DFT results

Task: estimate the optB86b-vdW on r2SCAN geometries result for In diffusing by the vacancy mechanism in TaN in No. 187 (on the N sublattice, in a pair with one N vacancy) (remark: the same calculation in r2SCAN missed its lab check; may not be converged with the cell's size; a structure wasn't relaxed in its final electronic state).
Answer: activation energy of diffusion at a fixed vacancy concentration 2.98 eV

Task: estimate the optB86b-vdW on r2SCAN geometries result for Rh diffusing by the vacancy mechanism in MoP in No. 187 (on the P sublattice, in a pair with one P vacancy) (remark: the same calculation in r2SCAN missed its lab check; an upper bound).
Answer: activation energy of diffusion at a fixed vacancy concentration 1.53 eV

Task: estimate the PBEsol on r2SCAN geometries result for Zr diffusing by the vacancy mechanism in AlOs in No. 221 (on the Al sublattice, in a pair with one Al vacancy) (remark: the same calculation in r2SCAN missed its lab check; an upper bound).
Answer: activation energy of diffusion at a fixed vacancy concentration 3.79 eV

Q: What does RPBE on r2SCAN geometries give for Ir diffusing by the vacancy mechanism in WC in No. 187 (on the W sublattice, in a pair with one W vacancy) (remark: the same calculation in r2SCAN missed its lab check)?
A: The activation energy of diffusion at a fixed vacancy concentration is 3.40 eV.

Task: estimate the PBEsol on r2SCAN geometries result for Y diffusing by the vacancy mechanism in AlIr in No. 221 (on the Al sublattice, in a pair with one Al vacancy) (remark: the same calculation in r2SCAN missed its lab check).
Answer: activation energy of diffusion at a fixed vacancy concentration 2.20 eV

Q: What does RPBE on r2SCAN geometries give for Fe diffusing by the vacancy mechanism in WSi2 in No. 139 (on the W sublattice, in a pair with one W vacancy) (remark: the same calculation in r2SCAN missed its lab check; may not be converged with the cell's size; an upper bound)?
A: The activation energy of diffusion at a fixed vacancy concentration is 6.32 eV.

Task: estimate the r²SCAN result for Cd migration by the vacancy mechanism in HfN in Fm-3m (on Hf's site, paired with a vacancy of Hf) (remark: this method missed its lab check).
Answer: activation energy of diffusion at a fixed vacancy concentration 4.32 eV

Q: What does RPBE on r2SCAN geometries give for Bi diffusing by the vacancy mechanism in TaSi2 in No. 180 (on the Si sublattice, in a pair with one Si vacancy) (remark: the same calculation in r2SCAN missed its lab check)?
A: The activation energy of diffusion at a fixed vacancy concentration is 0.47 eV.

Task: estimate the optB86b-vdW on r2SCAN geometries result for Ir diffusing by the vacancy mechanism in Al3Ni2 in No. 164 (on the Ni sublattice, in a pair with one Ni vacancy) (remark: the same calculation in r2SCAN missed its lab check).
Answer: activation energy of diffusion at a fixed vacancy concentration 2.92 eV

Q: What does PBEsol on r2SCAN geometries give for Hf diffusing by the vacancy mechanism in Nb4N3 in No. 139 (on the Nb sublattice, in a pair with one Nb vacancy) (remark: the same calculation in r2SCAN missed its lab check)?
A: The activation energy of diffusion at a fixed vacancy concentration is 3.82 eV.

Q: What does RPBE on r2SCAN geometries give for Ru diffusing by the vacancy mechanism in ZrSi2 in No. 63 (on Zr's site, paired with a Zr vacancy, axes c < a < b) (remark: the same calculation in r2SCAN missed its lab check)?
A: The activation energy of diffusion at a fixed vacancy concentration is 3.31 eV.

Task: estimate the RPBE on r2SCAN geometries result for Hf diffusing by the vacancy mechanism in AlTi2C in No. 194 (on the Al sublattice, in a pair with one Al vacancy) (remark: the same calculation in r2SCAN missed its lab check; an upper bound).
Answer: activation energy of diffusion at a fixed vacancy concentration 0.94 eV

Q: What does optB86b-vdW on r2SCAN geometries give for Be migration by the vacancy mechanism in Ni2Si in Pnma (on Ni's site, paired with a vacancy of Ni, axes b < a < c) (remark: the same calculation in r2SCAN missed its lab check)?
A: The activation energy of diffusion at a fixed vacancy concentration is 1.00 eV.

Q: What does optB86b-vdW on r2SCAN geometries give for In diffusing by the vacancy mechanism in TiC in No. 225 (on the C sublattice, in a pair with one C vacancy) (remark: the same calculation in r2SCAN missed its lab check)?
A: The activation energy of diffusion at a fixed vacancy concentration is 2.98 eV.

Task: estimate the r²SCAN result for Be diffusing by the vacancy mechanism in Ta2N in No. 162 (on the Ta sublattice, in a pair with one Ta vacancy) (remark: this method missed its lab check).
Answer: activation energy of diffusion at a fixed vacancy concentration 2.83 eV

Task: estimate the optB86b-vdW on r2SCAN geometries result for Fe diffusing by the vacancy mechanism in NbSi2 in No. 180 (on the Nb sublattice, in a pair with one Nb vacancy) (remark: the same calculation in r2SCAN missed its lab check; an upper bound).
Answer: activation energy of diffusion at a fixed vacancy concentration 4.39 eV